First-principles data

| formula | symmetry | case | theory | maximum host-atom displacement Δr_max [Å] |
|---|---|---|---|---|
| In₃NPSb | Cm, No. 8 | Vac_In⁰ defect (site 5 of 6), 36-site supercell | r²SCAN | 0.617 |
| Ga₂IrHf₅ | Fmmm, No. 69 | Xeᵢ⁰ defect, 32-site supercell | r²SCAN | 0.665 |
| TiIr2In | I4/mmm | neutral N interstitial, 32-atom cell | r²SCAN | 0.262 |
| AuKCl₄ | P2₁/c, No. 14 | Kᵢ⁰ defect, 24-site supercell | r²SCAN | 1.124 |